Relaxed structures from a DFT study of Si substituting for Cu at the metastable form of the coincidence interface of Al-terminated θ-CuAl2(001) with N-terminated WC-type TaN(0001)

They can include metastable forms and reference structures, such as a clean host or a free molecule. Learned potentials proposed many of the starting structures, and made any amorphous part.

A slab (Al70Cu34N60SiTa45), relaxed in r2SCAN with the first 48 atoms held:
210
Lattice="6.0007 6.0007 0 -12.0015 6.0007 0 0 0 35.68" pbc="T T F"
Ta 0.406 1.334 13.439
Ta 2.379 3.336 13.401
Ta -6.038 5.78 13.444
Ta -8.828 6.54 13.379
Ta -4.007 7.711 13.428
Ta -4.772 10.523 13.443
Ta -2.414 2.139 13.466
Ta -5.202 2.934 13.484
Ta -0.398 4.147 13.478
Ta -3.206 4.921 13.535
Ta 4.409 5.306 13.467
Ta 1.585 6.112 13.48
Ta -1.187 6.921 13.515
Ta -6.847 8.548 13.485
Ta -2.041 9.744 13.464
N 0.813 2.938 14.83
N -1.954 3.702 14.824
N -4.922 4.561 14.791
N -7.68 5.395 14.809
N 0.007 5.747 14.82
N -10.389 6.131 14.807
N -2.795 6.582 14.825
N -5.625 7.399 14.766
N 2.019 7.687 14.844
N -8.499 8.133 14.788
N -3.623 9.255 14.849
N -1.195 0.928 14.883
N 2.797 4.888 14.87
N -6.329 10.164 14.871
N -0.79 8.56 15.039
Al -6.528 4.344 15.823
Al -5.279 8.895 15.844
Al -0.747 2.615 15.869
Al 3.145 6.457 15.865
Al -8.827 6.557 15.943
Al -2.45 8.074 15.897
Al -5.905 11.74 15.856
Al 2.391 3.307 15.981
Cu -4.434 6.116 15.994
Al 0.831 8.003 16.276
Cu -2.296 4.646 16.617
Al 0.194 5.395 16.667
Al -6.345 6.666 17.546
Al -4.558 4.31 17.619
Cu -1.106 0.701 17.705
Cu -2.805 2.608 17.842
Cu -3.472 9.281 17.811
Cu -8.476 8.254 17.87
N -1.285 1.008 6.515
N 0.716 3.008 6.51
N -2.081 3.806 6.535
N -4.876 4.602 6.535
N 2.718 5.011 6.513
N -7.678 5.402 6.508
N -0.08 5.806 6.534
N -10.484 6.207 6.499
N -2.877 6.602 6.536
N -5.68 7.405 6.512
N 1.92 7.806 6.534
N -8.482 8.209 6.498
N -0.877 8.601 6.533
N -3.679 9.405 6.512
N -6.485 10.209 6.506
Ta 0.368 1.355 7.565
Ta -2.43 2.154 7.592
Ta -5.227 2.952 7.6
Ta 2.369 3.357 7.561
Ta -0.429 4.154 7.589
Ta -3.226 4.952 7.605
Ta 4.369 5.357 7.573
Ta -6.029 5.753 7.578
Ta 1.571 6.155 7.591
Ta -8.831 6.556 7.553
Ta -1.226 6.951 7.602
Ta -4.029 7.754 7.579
Ta -6.83 8.556 7.566
Ta -2.028 9.753 7.578
Ta -4.831 10.555 7.564
N -1.212 0.933 9.141
N 0.786 2.935 9.135
N 2.791 4.938 9.14
N -7.603 5.324 9.136
N -10.412 6.129 9.124
N -5.606 7.33 9.14
N -8.407 8.135 9.125
N -3.603 9.326 9.14
N -6.409 10.132 9.134
N -2.01 3.733 9.162
N -4.803 4.528 9.163
N -0.008 5.734 9.161
N -2.801 6.525 9.165
N 1.991 7.733 9.161
N -0.803 8.526 9.162
Ta 0.388 1.331 10.542
Ta 2.391 3.334 10.535
Ta -8.81 6.53 10.525
Ta -6.809 8.534 10.547
Ta -4.809 10.529 10.542
Ta -2.409 2.132 10.571
Ta -5.208 2.931 10.581
Ta -0.411 4.133 10.568
Ta -3.208 4.929 10.588
Ta 4.394 5.333 10.554
Ta -6.007 5.731 10.555
Ta 1.593 6.134 10.57
Ta -1.205 6.93 10.585
Ta -4.005 7.725 10.554
Ta -2.004 9.727 10.557
N -1.21 0.93 11.994
N 0.785 2.931 11.978
N -2.016 3.737 12.025
N -4.813 4.538 12.026
N 2.799 4.939 11.992
N -7.615 5.333 11.98
N -0.01 5.74 12.019
N -10.423 6.135 11.968
N -2.799 6.518 12.026
N -5.626 7.348 11.982
N 1.987 7.739 12.019
N -8.415 8.142 11.964
N -0.809 8.538 12.023
N -3.607 9.33 11.986
N -6.409 10.135 11.997
Cu 1.284 1.337 17.733
Cu 2.143 6.441 18.116
Cu -0.427 3.436 18.162
Cu -6.977 3.907 18.196
Cu -3.822 6.723 18.232
Cu -6.107 9.149 18.202
Al -8.818 5.57 18.482
Al 3.839 4.667 18.912
Al -2.377 4.788 19.233
Al -1.719 7.684 19.174
Al -5.542 11.487 19.316
Al 1.677 3.039 19.613
Al 0.256 5.703 19.56
Al -1.604 1.494 19.821
Al -4.393 2.529 19.759
Al -5.593 5.466 19.798
Al -7.319 7.489 19.898
Al -4.416 8.609 19.913
Cu -9.623 6.696 20.473
Cu -6.544 3.347 20.642
Cu -0.601 3.608 20.623
Cu 2.388 6.337 20.704
Cu -3.528 6.45 20.722
Cu -6.535 9.607 20.713
Al -7.635 5.438 21.705
Al 0.347 1.463 21.761
Al -1.546 5.57 21.948
Al -2.58 8.518 21.918
Al -4.514 10.497 21.885
Al -2.701 2.493 22.022
Al -4.485 4.393 21.975
Al 4.417 5.514 21.959
Al -5.645 7.387 22.042
Al 0.414 7.415 22.045
Al -8.708 8.64 21.983
Al 1.394 4.505 22.057
Cu -0.653 3.537 23.034
Cu -9.593 6.485 23.019
Cu -6.586 3.496 23.077
Cu -3.567 6.519 23.152
Cu -6.64 9.479 23.189
Cu 2.419 6.444 23.332
Al 1.308 2.436 24.061
Al -8.622 4.474 24.079
Al -7.531 7.308 24.109
Al -5.648 11.564 24.082
Al -1.493 1.526 24.172
Al -5.538 5.465 24.225
Al -2.653 4.446 24.291
Al -1.576 7.499 24.27
Al -4.631 8.574 24.329
Al -4.608 2.569 24.375
Al 0.336 5.534 24.423
Al 3.327 4.288 24.469
Cu -0.567 3.486 25.512
Cu -6.656 3.595 25.572
Cu -3.642 6.582 25.654
Al -9.563 6.423 25.9
Al 2.65 6.611 25.896
Cu 0.034 1.06 26.08
Cu 1.76 2.939 26.342
Al -7.787 8.496 26.503
Al -3.191 9.537 26.465
Al -6.734 6.022 26.561
Al -6.201 10.645 26.591
Cu -1.521 7.555 26.742
Al -4.501 4.465 26.799
Al -1.848 5.108 26.826
Cu -5.332 8.244 26.794
Cu 0.931 8.043 26.91
Cu 0.668 5.283 27.038
Cu 3.254 4.647 27.168
Si -2.838 2.708 27.862
Al -0.25 2.951 27.945
Al -0.993 9.482 28.121
Al -3.516 7.139 28.182
Al -8.732 5.648 28.444
Al -11.39 6.457 28.524
Al 2.276 6.382 28.697
Al -9.389 8.45 28.679
Al -4.677 9.735 28.825
Al -0.578 6.557 28.897
Al -6.718 7.798 28.988
Al -5.557 5.472 29.216
Al -7.315 10.552 29.163
Al -2.869 4.843 29.423
Al -4.819 2.799 29.538

A slab (Al70Cu35N60Ta45), relaxed in r2SCAN with the first 48 atoms held:
210
Lattice="6.0007 6.0007 0 -12.0015 6.0007 0 0 0 35.68" pbc="T T F"
Ta 0.406 1.334 13.439
Ta 2.379 3.336 13.401
Ta -6.038 5.78 13.444
Ta -8.828 6.54 13.379
Ta -4.007 7.711 13.428
Ta -4.772 10.523 13.443
Ta -2.414 2.139 13.466
Ta -5.202 2.934 13.484
Ta -0.398 4.147 13.478
Ta -3.206 4.921 13.535
Ta 4.409 5.306 13.467
Ta 1.585 6.112 13.48
Ta -1.187 6.921 13.515
Ta -6.847 8.548 13.485
Ta -2.041 9.744 13.464
N 0.813 2.938 14.83
N -1.954 3.702 14.824
N -4.922 4.561 14.791
N -7.68 5.395 14.809
N 0.007 5.747 14.82
N -10.389 6.131 14.807
N -2.795 6.582 14.825
N -5.625 7.399 14.766
N 2.019 7.687 14.844
N -8.499 8.133 14.788
N -3.623 9.255 14.849
N -1.195 0.928 14.883
N 2.797 4.888 14.87
N -6.329 10.164 14.871
N -0.79 8.56 15.039
Al -6.528 4.344 15.823
Al -5.279 8.895 15.844
Al -0.747 2.615 15.869
Al 3.145 6.457 15.865
Al -8.827 6.557 15.943
Al -2.45 8.074 15.897
Al -5.905 11.74 15.856
Al 2.391 3.307 15.981
Cu -4.434 6.116 15.994
Al 0.831 8.003 16.276
Cu -2.296 4.646 16.617
Al 0.194 5.395 16.667
Al -6.345 6.666 17.546
Al -4.558 4.31 17.619
Cu -1.106 0.701 17.705
Cu -2.805 2.608 17.842
Cu -3.472 9.281 17.811
Cu -8.476 8.254 17.87
N -1.285 1.008 6.515
N 0.716 3.008 6.51
N -2.081 3.806 6.535
N -4.876 4.602 6.535
N 2.718 5.011 6.513
N -7.678 5.402 6.508
N -0.08 5.806 6.534
N -10.485 6.207 6.499
N -2.877 6.602 6.536
N -5.68 7.405 6.512
N 1.92 7.806 6.533
N -8.483 8.209 6.498
N -0.877 8.601 6.533
N -3.679 9.405 6.512
N -6.485 10.209 6.506
Ta 0.368 1.355 7.564
Ta -2.43 2.154 7.592
Ta -5.227 2.952 7.6
Ta 2.369 3.357 7.561
Ta -0.429 4.154 7.589
Ta -3.226 4.952 7.605
Ta 4.369 5.357 7.573
Ta -6.029 5.753 7.578
Ta 1.571 6.155 7.591
Ta -8.831 6.555 7.553
Ta -1.226 6.951 7.602
Ta -4.029 7.754 7.578
Ta -6.83 8.556 7.566
Ta -2.028 9.753 7.578
Ta -4.832 10.555 7.564
N -1.212 0.933 9.141
N 0.786 2.935 9.135
N 2.791 4.938 9.139
N -7.603 5.324 9.136
N -10.412 6.129 9.124
N -5.606 7.33 9.14
N -8.407 8.135 9.124
N -3.603 9.326 9.14
N -6.409 10.132 9.134
N -2.01 3.733 9.162
N -4.803 4.528 9.163
N -0.008 5.734 9.161
N -2.801 6.525 9.165
N 1.991 7.733 9.161
N -0.803 8.526 9.162
Ta 0.388 1.331 10.541
Ta 2.391 3.334 10.535
Ta -8.81 6.53 10.524
Ta -6.809 8.534 10.547
Ta -4.809 10.529 10.542
Ta -2.409 2.132 10.57
Ta -5.208 2.931 10.581
Ta -0.411 4.133 10.568
Ta -3.208 4.929 10.588
Ta 4.394 5.333 10.554
Ta -6.007 5.731 10.555
Ta 1.593 6.134 10.569
Ta -1.205 6.93 10.585
Ta -4.006 7.725 10.554
Ta -2.004 9.727 10.557
N -1.21 0.93 11.993
N 0.785 2.931 11.978
N -2.016 3.737 12.025
N -4.814 4.538 12.026
N 2.799 4.939 11.992
N -7.615 5.333 11.98
N -0.01 5.74 12.019
N -10.423 6.135 11.968
N -2.799 6.518 12.026
N -5.626 7.349 11.982
N 1.987 7.739 12.019
N -8.415 8.142 11.964
N -0.809 8.538 12.023
N -3.607 9.33 11.986
N -6.409 10.135 11.997
Cu 1.279 1.341 17.733
Cu 2.144 6.438 18.117
Cu -0.423 3.434 18.165
Cu -6.978 3.914 18.196
Cu -3.818 6.721 18.232
Cu -6.111 9.154 18.202
Al -8.823 5.571 18.479
Al 3.837 4.664 18.913
Al -2.369 4.785 19.23
Al -1.716 7.688 19.175
Al -5.543 11.486 19.317
Al 1.684 3.03 19.623
Al 0.26 5.704 19.568
Al -1.601 1.492 19.819
Al -4.394 2.517 19.751
Al -5.594 5.478 19.797
Al -7.32 7.489 19.897
Al -4.417 8.612 19.912
Cu -9.617 6.683 20.483
Cu -6.536 3.354 20.63
Cu -0.596 3.603 20.629
Cu 2.397 6.334 20.712
Cu -3.523 6.454 20.718
Cu -6.531 9.602 20.718
Al -7.637 5.44 21.709
Al 0.363 1.463 21.758
Al 4.439 5.502 21.95
Al -1.535 5.569 21.939
Al -2.573 8.53 21.906
Al -4.507 10.493 21.884
Al -2.7 2.512 22.011
Al -4.486 4.402 21.969
Al -5.643 7.392 22.047
Al 0.414 7.413 22.029
Al -8.698 8.62 21.991
Al 1.411 4.489 22.061
Cu -0.645 3.531 23.041
Cu -9.593 6.475 23.034
Cu -6.582 3.506 23.058
Cu -3.552 6.535 23.14
Cu -6.632 9.468 23.196
Cu 2.435 6.445 23.314
Al -1.419 1.471 24.082
Al 1.31 2.413 24.082
Al -8.613 4.476 24.105
Al -7.531 7.28 24.112
Al -5.609 11.525 24.123
Al -5.51 5.471 24.233
Al -1.54 7.498 24.243
Al -4.598 2.571 24.332
Al -2.634 4.468 24.27
Al 0.352 5.498 24.423
Al -4.632 8.578 24.361
Al 3.33 4.264 24.459
Cu -0.582 3.414 25.54
Cu -6.623 3.601 25.55
Cu -3.577 6.604 25.639
Al 2.766 6.622 25.832
Al -9.615 6.417 25.979
Cu -0.114 1.038 26.169
Cu 1.791 2.921 26.352
Al -7.725 8.459 26.487
Al -3.144 9.5 26.493
Al -6.736 5.958 26.582
Al -6.033 10.558 26.607
Al -4.396 4.426 26.705
Al -1.712 5.166 26.72
Cu -1.437 7.579 26.715
Cu 1.001 7.985 26.813
Cu -5.27 8.142 26.834
Cu 0.833 5.267 26.955
Cu 3.396 4.63 27.074
Cu -2.567 2.725 27.413
Al -0.142 3.083 28.038
Al -6.858 3.464 28.141
Al -3.332 7.115 28.221
Al -8.708 5.567 28.47
Al 2.514 6.429 28.54
Al -11.376 6.425 28.567
Al -9.36 8.358 28.646
Al -0.369 6.525 28.8
Al -4.619 9.639 28.873
Al -6.694 7.687 28.995
Al -7.253 10.465 29.128
Al -4.45 2.815 29.219
Al -2.519 4.677 29.237
Al -5.303 5.451 29.152

A slab (Al70Cu34N60SiTa45), relaxed in r2SCAN with the first 48 atoms held:
210
Lattice="6.0007 6.0007 0 -12.0015 6.0007 0 0 0 35.68" pbc="T T F"
Ta 0.406 1.334 13.439
Ta 2.379 3.336 13.401
Ta -6.038 5.78 13.444
Ta -8.828 6.54 13.379
Ta -4.007 7.711 13.428
Ta -4.772 10.523 13.443
Ta -2.414 2.139 13.466
Ta -5.202 2.934 13.484
Ta -0.398 4.147 13.478
Ta -3.206 4.921 13.535
Ta 4.409 5.306 13.467
Ta 1.585 6.112 13.48
Ta -1.187 6.921 13.515
Ta -6.847 8.548 13.485
Ta -2.041 9.744 13.464
N 0.813 2.938 14.83
N -1.954 3.702 14.824
N -4.922 4.561 14.791
N -7.68 5.395 14.809
N 0.007 5.747 14.82
N -10.389 6.131 14.807
N -2.795 6.582 14.825
N -5.625 7.399 14.766
N 2.019 7.687 14.844
N -8.499 8.133 14.788
N -3.623 9.255 14.849
N -1.195 0.928 14.883
N 2.797 4.888 14.87
N -6.329 10.164 14.871
N -0.79 8.56 15.039
Al -6.528 4.344 15.823
Al -5.279 8.895 15.844
Al -0.747 2.615 15.869
Al 3.145 6.457 15.865
Al -8.827 6.557 15.943
Al -2.45 8.074 15.897
Al -5.905 11.74 15.856
Al 2.391 3.307 15.981
Cu -4.434 6.116 15.994
Al 0.831 8.003 16.276
Cu -2.296 4.646 16.617
Al 0.194 5.395 16.667
Al -6.345 6.666 17.546
Al -4.558 4.31 17.619
Cu -1.106 0.701 17.705
Cu -2.805 2.608 17.842
Cu -3.472 9.281 17.811
Cu -8.476 8.254 17.87
N -1.285 1.008 6.515
N 0.716 3.008 6.51
N -2.081 3.806 6.535
N -4.876 4.602 6.535
N 2.718 5.01 6.513
N -7.678 5.402 6.508
N -0.08 5.806 6.534
N -10.485 6.207 6.498
N -2.877 6.602 6.536
N -5.68 7.404 6.512
N 1.92 7.806 6.533
N -8.482 8.209 6.498
N -0.876 8.601 6.533
N -3.679 9.404 6.512
N -6.485 10.209 6.506
Ta 0.368 1.355 7.564
Ta -2.43 2.154 7.592
Ta -5.227 2.951 7.6
Ta 2.369 3.357 7.561
Ta -0.429 4.154 7.589
Ta -3.226 4.951 7.605
Ta 4.369 5.357 7.573
Ta -6.029 5.753 7.578
Ta 1.571 6.155 7.591
Ta -8.831 6.555 7.553
Ta -1.226 6.951 7.602
Ta -4.029 7.754 7.579
Ta -6.83 8.556 7.566
Ta -2.028 9.753 7.578
Ta -4.831 10.555 7.564
N -1.212 0.933 9.141
N 0.786 2.935 9.135
N 2.791 4.938 9.139
N -7.603 5.324 9.136
N -10.412 6.129 9.124
N -5.606 7.33 9.14
N -8.407 8.134 9.124
N -3.603 9.326 9.14
N -6.409 10.132 9.134
N -2.01 3.733 9.162
N -4.803 4.528 9.163
N -0.008 5.734 9.161
N -2.801 6.525 9.165
N 1.991 7.733 9.161
N -0.803 8.526 9.162
Ta 0.388 1.331 10.541
Ta 2.391 3.334 10.535
Ta -8.81 6.53 10.524
Ta -6.809 8.534 10.546
Ta -4.809 10.529 10.542
Ta -2.409 2.132 10.571
Ta -5.208 2.931 10.581
Ta -0.41 4.133 10.568
Ta -3.208 4.929 10.588
Ta 4.394 5.332 10.554
Ta -6.007 5.731 10.555
Ta 1.593 6.134 10.569
Ta -1.205 6.93 10.585
Ta -4.005 7.725 10.554
Ta -2.004 9.727 10.557
N -1.21 0.93 11.993
N 0.785 2.931 11.978
N -2.016 3.737 12.025
N -4.814 4.537 12.026
N 2.799 4.939 11.992
N -7.615 5.333 11.98
N -0.01 5.74 12.019
N -10.423 6.134 11.968
N -2.799 6.519 12.026
N -5.626 7.348 11.982
N 1.987 7.739 12.018
N -8.414 8.142 11.964
N -0.809 8.538 12.023
N -3.607 9.33 11.986
N -6.409 10.135 11.997
Cu 1.278 1.316 17.716
Cu 2.124 6.446 18.091
Cu -0.43 3.434 18.17
Cu -6.978 3.901 18.229
Cu -3.829 6.721 18.25
Cu -6.099 9.135 18.192
Al -8.835 5.571 18.516
Al 3.83 4.655 18.894
Al -2.381 4.769 19.233
Al -1.727 7.68 19.231
Al -5.538 11.467 19.321
Al 0.261 5.679 19.53
Al 1.689 2.973 19.599
Al -4.479 2.564 19.706
Al -1.545 1.523 19.809
Al -5.624 5.465 19.819
Al -7.363 7.482 19.903
Al -4.396 8.63 19.929
Cu -0.57 3.607 20.637
Cu 2.389 6.403 20.615
Cu -9.635 6.651 20.57
Cu -6.587 3.384 20.704
Cu -3.543 6.428 20.725
Cu -6.535 9.591 20.691
Al 0.38 1.509 21.845
Al -7.665 5.461 21.805
Al 4.429 5.528 21.8
Al -2.705 2.614 21.914
Al 1.459 4.483 21.95
Al -1.534 5.567 21.909
Al -4.501 10.506 21.906
Al -4.571 4.405 22.031
Al -5.674 7.38 21.996
Al 0.37 7.425 21.964
Al -2.595 8.489 21.954
Al -8.675 8.61 22.009
Cu -0.595 3.529 23.049
Cu -3.567 6.474 23.146
Cu 2.407 6.505 23.136
Cu -6.64 3.459 23.163
Cu -9.641 6.498 23.164
Cu -6.571 9.519 23.188
Al -5.851 11.729 23.991
Al -1.665 1.647 24.103
Al -8.664 4.446 24.201
Al 3.369 4.413 24.242
Al 0.397 5.467 24.17
Al -7.576 7.418 24.188
Al -4.547 8.485 24.174
Al 1.403 2.508 24.346
Al -4.649 2.556 24.317
Al -2.597 4.502 24.278
Al -5.695 5.533 24.284
Al -1.554 7.371 24.419
Cu -6.794 3.418 25.634
Cu -0.564 3.583 25.626
Cu -3.681 6.542 25.592
Al 2.431 6.522 25.819
Al -6.168 9.887 25.867
Al -10.153 5.935 25.978
Cu -2.91 2.861 26.112
Cu 1.883 4.252 26.33
Cu -5.969 7.412 26.277
Si -1.075 1.278 26.462
Cu 0.013 5.936 26.492
Al -8.453 8.388 26.474
Al -4.847 4.577 26.61
Al -7.595 5.555 26.586
Al -3.517 9.192 26.563
Cu 1.11 2.043 26.915
Cu -1.826 7.535 27.019
Al -2.228 5.019 27.18
Cu 0.963 8.108 27.228
Al 4.22 5.091 27.672
Al -4.046 6.838 28.11
Al -6.835 3.426 28.284
Al -0.085 3.883 28.266
Al -5.094 10.593 28.437
Al -2.66 2.133 28.548
Al 1.771 5.886 28.529
Al -9.256 6.564 28.583
Al -6.69 8.5 28.579
Al 2.499 3.24 28.839
Al -0.126 1.107 28.858
Al -6.428 5.914 29.03
Al -0.722 6.58 28.97
Al -4.237 4.189 29.171
